DFT results

dissociation of adsorbed SiHF into adsorbed SiF and H on Pt(111) / RPBE//rev-vdW-DF2 (remark: the saddle is mainly another motion than the bond's breaking) / E_TS − E_IS, with the adsorbed reactant as initial state 0.08 eV
the reaction SiH2(CH3)2* → SiH2CH3* + CH3* on Ni(111) / optB88-vdW//rev-vdW-DF2 (remark: the same calculation in rev-vdW-DF2 missed its lab check; the path may rise further; it probably has a faster way to split; only an estimate, as no saddle converged; further bonds break past the saddle) / E_TS − E_IS, with the adsorbed reactant as initial state 0.04 eV / apparent activation energy relative to the gas-phase reactant -0.37 eV
reaction HCl* → Cl* + H* on Ni-terminated δ-Ni2Si(100) (axes b < a < c) precovered with 3.8 SiCl per nm², surface cell area 1.05 nm² / rev-vdW-DF2 (remark: this method missed its lab check on clean surfaces' barriers) / E_TS − E_IS, with the adsorbed reactant as initial state 0.10 eV / E_a,rev (from separately adsorbed products) 0.81 eV
surface reaction cyclo[CCH₂CH₂CHCHCH₂CHCH](ads) → cyclo[CCH₂CH₂CHCCH₂CHCH](ads) + H(ads) on Rh(100) / rev-vdW-DF2 (remark: this method missed its lab check) / E_TS − E_IS, with the adsorbed reactant as initial state 0.29 eV
reaction SiH2Cl2* → SiH2Cl* + Cl* on Si-terminated PtSi(011) (axes b < a < c) precovered with 3.8 CH2CHCH2 per nm², surface cell area 1.58 nm² / RPBE//rev-vdW-DF2 (remark: the barrier may be too high, as the path starts above the reactants' lowest state; the layer rearranges into a higher form than its reference, and a lower one may exist; the reactant is unbound in this method, so this means little) / E_TS − E_IS, with the adsorbed reactant as initial state 1.49 eV
dissociation of SiH₃CH₃* into SiH₂CH₃* and H* on the Si-terminated TaSi₂(101̄2) surface precovered with 11.8 Si atoms/nm², surface cell area 1.53 nm² / optB88-vdW//rev-vdW-DF2 (remark: the same calculation in rev-vdW-DF2 missed its lab check on clean surfaces' barriers) / E_TS − E_IS, with the adsorbed reactant as initial state 0.66 eV / E_a,rev (from separately adsorbed products) 1.76 eV / apparent activation energy relative to the gas-phase reactant 0.18 eV
RuF₃(a) → RuF₂(a) + F(a) on RuAl(110)-Al/Ru / optB88-vdW//rev-vdW-DF2 (remark: the same calculation in rev-vdW-DF2 missed its lab check; further bonds break past the saddle) / E_TS − E_IS, with the adsorbed reactant as initial state 0.58 eV
the reaction SiH3Cl* → SiH2Cl* + H* on Si-terminated tetragonal WSi2(112) precovered with 12.9 O per nm², 1.24 nm² cell / optB88-vdW//rev-vdW-DF2 (remark: the same calculation in rev-vdW-DF2 missed its lab check on clean surfaces' barriers; the surface itself rearranges; it may split as it lands; may include a further rebuilding of the surface) / E_TS − E_IS, with the adsorbed reactant as initial state 1.30 eV
reaction Ru(EtCp)(dmpd)* → Ru(CH3C(CH2)CHC(CH2)CH2)(EtCp)* + H* on Ru(10-15) precovered with 5.9 O per nm², 1.69 nm² cell, dmpd: 2,4-dimethylpentadienyl / RPBE//rev-vdW-DF2 (remark: the layer rearranges into a higher form than its reference, and a lower one may exist; the search may have missed a lower arrangement of the layer) / E_TS − E_IS, with the adsorbed reactant as initial state 1.02 eV / apparent activation energy relative to the gas-phase reactant 0.66 eV
reaction Cu(P(CH3)3)(acac)* → Cu(acac)* + P(CH3)3* on Al-terminated θ-CuAl2(001) precovered with 15.9 Al per nm², 1.83 nm² cell, acac: acetylacetonate / optB88-vdW//rev-vdW-DF2 (remark: the same calculation in rev-vdW-DF2 missed its lab check on clean surfaces' barriers; an adsorbed state may be short-lived) / E_TS − E_IS, with the adsorbed reactant as initial state 0.38 eV
reaction CH3* → CH2* + H* on Si-terminated NiSi2(111) precovered with 5.2 CH3 per nm², surface cell area 1.15 nm² / RPBE//rev-vdW-DF2 / E_TS − E_IS, with the adsorbed reactant as initial state 1.77 eV / E_a,rev (from separately adsorbed products) 0.80 eV / transition-state destabilisation relative to the clean surface, both energies referenced to the gas (positive = less stable) 0.21 eV
dissociation of adsorbed CH₂CH(CH₂)O into adsorbed CH₂CHCH₂ and O on Ir(100) / rev-vdW-DF2 (remark: this method missed its lab check) / E_TS − E_IS, with the adsorbed reactant as initial state 0.63 eV
F transfer to the surface (NbF₅* → NbF₄* + F*) on the Si-terminated NbSi₂(101̄2) slab with a preadsorbed I layer of 5.2 atoms nm⁻², surface cell area 1.53 nm² / rev-vdW-DF2 (remark: this method missed its lab check on clean surfaces' barriers; the saddle is mainly another motion than the bond's breaking) / E_TS − E_IS, with the adsorbed reactant as initial state 0.42 eV
CH₃CH₂I* → C₂H₅* + I* on acac-precovered Mo(110) (2.3 acac/nm²), 1.75 nm² cell, acac: acetylacetonate / rev-vdW-DF2 (remark: this method missed its lab check on clean surfaces' barriers; the layer has a lower arrangement that the search missed) / E_TS − E_IS, with the adsorbed reactant as initial state 0.67 eV
AlH₂(Me-amd)* → AlH₂* + Me-amd* over Cu(111), Me-amd: N,N'-dimethylacetamidinate / r2SCAN+rVV10//rev-vdW-DF2 (remark: the same calculation in rev-vdW-DF2 missed its lab check; DFT didn't follow the whole path) / E_TS − E_IS, with the adsorbed reactant as initial state 0.63 eV
reaction Hf(CH3NCH2)(N(CH3)2)2(Cp)* → Hf(N(CH3)2)2(Cp)* + CH3NCH2* on Hf/N-terminated HfN(100) / RPBE//rev-vdW-DF2 (remark: only an estimate, as no saddle converged) / E_TS − E_IS, with the adsorbed reactant as initial state 1.11 eV
bond scission in CH₂CCHC* yielding CHCCHC* + H* on Si-terminated HfSi(210) (axes chosen so that b < c < a) / rev-vdW-DF2 (remark: this method missed its lab check) / E_TS − E_IS, with the adsorbed reactant as initial state 1.36 eV
CH₂CHCH₂* → CH₂CHCH* + H* on the Al-terminated Ni₂Al₃(101̄1) surface / RPBE//rev-vdW-DF2 / E_TS − E_IS, with the adsorbed reactant as initial state 1.32 eV
reaction Al(CH3CH(CH2)CH3)(CH3O)* → Al(CH3CH(CH2)CH3)* + CH3O* on Al-terminated D023-ZrAl3(110) / r2SCAN+rVV10//rev-vdW-DF2 (remark: the same calculation in rev-vdW-DF2 missed its lab check) / E_TS − E_IS, with the adsorbed reactant as initial state 0.65 eV
reaction HiPr-amd* → iPr-amd* + H* on Al/Cu-terminated η2-CuAl(001) (axes b < c < a), HiPr-amd: N,N'-diisopropylacetamidine, iPr-amd: N,N'-diisopropylacetamidinate / rev-vdW-DF2 (remark: this method missed its lab check; the barrier may be far too high, as the path may not begin at the reactant's lowest pose) / E_TS − E_IS, with the adsorbed reactant as initial state 0.97 eV / apparent activation energy relative to the gas-phase reactant -0.99 eV
Br loss from MoBr₂* to give MoBr* and Br* on the Si-terminated (101̄1) facet of hexagonal-phase MoSi₂ / RPBE//rev-vdW-DF2 / E_TS − E_IS, with the adsorbed reactant as initial state 0.32 eV
reaction HCl* → Cl* + H* on Si-terminated CoSi₂(111) precovered with 9.9 Cl per nm², surface cell area 1.12 nm² / r2SCAN+rVV10//rev-vdW-DF2 (remark: the same calculation in rev-vdW-DF2 missed its lab check on clean surfaces' barriers; the surface itself rearranges; the layer rearranges into a lower form than its reference; the layer has a lower arrangement that the search missed; counts from the reactant's rearranged layer; may include a further rebuilding of the surface) / E_TS − E_IS, with the adsorbed reactant as initial state 1.18 eV
splitting of surface-bound Ta(CH₃O)₂(NH₂) into surface-bound Ta(CH₃O)(NH₂) and CH₃O on the nitrogen-terminated (101̄1) face of the epsilon phase of TaN / RPBE//rev-vdW-DF2 / E_TS − E_IS, with the adsorbed reactant as initial state 0.38 eV
the reaction AlH(CH3)2* → Al(CH3)2* + H* on Al/Sc-terminated Al3Sc(111) precovered with 2.5 (MeCp) per nm², 2.03 nm² cell / optB88-vdW//rev-vdW-DF2 (remark: the same calculation in rev-vdW-DF2 missed its lab check on clean surfaces' barriers; the surface itself rearranges; the layer rearranges into a higher form than its reference, and a lower one may exist; may include a further rebuilding of the surface) / E_TS − E_IS, with the adsorbed reactant as initial state 0.26 eV / E_a,rev (from separately adsorbed products) 0.37 eV / apparent activation energy relative to the gas-phase reactant -1.01 eV
reaction NiCp(NO)* → Ni(NO)* + (Cp)* on Al/Ni-terminated NiAl(110) precovered with 10.7 H per nm², surface cell area 0.94 nm² / rev-vdW-DF2 (remark: this method missed its lab check on clean surfaces' barriers; the layer rearranges into a higher form than its reference, and a lower one may exist; the barrier may be too high, as the path starts above the reactants' lowest state; the saddle has no imaginary mode on a rigid slab) / E_TS − E_IS, with the adsorbed reactant as initial state 3.33 eV
reaction H2* → 2 H* on Si-terminated C54-TiSi2(111) precovered with 10.3 Cl per nm², surface cell area 1.36 nm² / rev-vdW-DF2 (remark: this method missed its lab check on clean surfaces' barriers; the surface itself rearranges; the layer rearranges into a lower form than its reference; an adsorbed state may be short-lived; the layer has a lower arrangement that the search missed; the barrier may be far too high, as the path may not begin at the reactant's lowest pose; counts from the reactant's rearranged layer; the top may be too high, as its layer is in a higher form than the reactant's; may include a further rebuilding of the surface) / E_TS − E_IS, with the adsorbed reactant as initial state 0.46 eV
reaction HBr* → Br* + H* on Si-terminated Mo₃Si(110) precovered with 7.4 Br per nm², surface cell area 1.35 nm² / r2SCAN+rVV10//rev-vdW-DF2 (remark: the same calculation in rev-vdW-DF2 missed its lab check on clean surfaces' barriers; the layer rearranges into a higher form than its reference, and a lower one may exist) / E_TS − E_IS, with the adsorbed reactant as initial state 1.04 eV / E_a,rev (from separately adsorbed products) 1.21 eV / apparent activation energy relative to the gas-phase reactant 0.76 eV
the reaction SiCl3CH2CHCH2* → SiCl2CH2CHCH2* + Cl* on Ni/Si-terminated NiSi(010) (axes b < a < c) / r2SCAN+rVV10//rev-vdW-DF2 (remark: the same calculation in rev-vdW-DF2 missed its lab check; the saddle is mainly another motion than the bond's breaking) / E_TS − E_IS, with the adsorbed reactant as initial state 0.52 eV / apparent activation energy relative to the gas-phase reactant -1.98 eV
surface reaction Si₃H₈* → SiH₃SiHSiH₃* + H* over CoSi(100) (Co/Si termination) at an acac coverage of 2.6 per nm², 1.56 nm² cell, acac: acetylacetonate / rev-vdW-DF2 (remark: this method missed its lab check on clean surfaces' barriers; an adsorbate has partly split; it may split as it lands) / E_TS − E_IS, with the adsorbed reactant as initial state 0.24 eV